First-principles data

rhombohedral WP$_2$Se$_7$ (R$\bar{3}$m, #166)
functional: r2SCAN+rVV10
calculated band gap: 0.00 eV

LiCd2InTe4 (I-4)
functional: HSE06 hybrid DFT
calculated band gap: 1.79 eV

trigonal Sn$_9$Ni$_3$Co$_9$Zr$_8$Sc (P31m, #157)
functional: r2SCAN meta-GGA
calculated band gap: 0.00 eV

triclinic TiAl$_2$Mn$_5$K$_3$O$_{16}$ (P1, #1)
functional: HSE06 hybrid DFT
calculated band gap: 2.03 eV

GeMoO4 (P2/c)
functional: HSE06 hybrid DFT
calculated band gap: 1.09 eV

alumotantite (TaAlO$_4$)
functional: GW (G0W0@r2SCAN)
calculated band gap: 5.50 eV

orthorhombic AlGaMnTe$_3$Se (Pmn2$_1$, #31)
functional: r2SCANh
calculated band gap: 1.36 eV

rhombohedral VSiSe$_3$ (R$\bar{3}$, #148)
functional: HSE06 hybrid DFT
calculated band gap: 1.80 eV